DFT results

At the PBEsol level, the (100) surface of TiMo in Cmmm (6.3 Å film) shows a γ_surf of 2.8 J/m². According to SCAN, ZnTe in F-43m has a calculated Eg^dir of 1.668 eV. In experiments on it, the band gap is 2.26 eV (cubic, 300 K). According to PBE, a neutral Se-on-W antisite defect (site 1 of 2) in MoW2TaSe8 in Pmm2 (simulation box of 24 atoms) has a N(E) within ~0.4 eV of EF of 0.256 states/eV per atom. At the PBE+D3(BJ) level, La on the Ta site in tantalum nickel sulfide in Cmcm (dopant: La, 12.5%) shows a unit-cell edge length a of 3.456 Å, a length of lattice vector b of 11.70 Å, a lattice constant c of 15.50 Å, a mean dopant–neighbour distance over the 8 closest atoms of 2.861 Å and an atomic volume change ΔΩ/Ω0 of 3.498 %. At the RPBE level, Si on the N site in Ga4P3N in P-43m (1/4 substitution) (remark: doubtful: it includes the strain energy of another functional's geometry) shows a substitutional energy of 0.4 eV. According to PBEsol, Mg on the Ti site in AlTaTi2C2 in P6_3/mmc (dopant: Mg, 8.33%) has a N(E) within ~0.4 eV of EF of 0.342 states/eV per atom. According to r2SCAN, a 2D form of NiFeS2 has a N(E) within ~0.4 eV of EF of 0.769 states/eV per atom, a spin polarization ratio near the Fermi energy of 29.43 % and a max. atomic spin moment ms of 2.944 μB. At the PBEsol level, a sheet of InGa3Se4 (remark: doubtful) shows a valence band maximum below the vacuum level of 5.9 eV.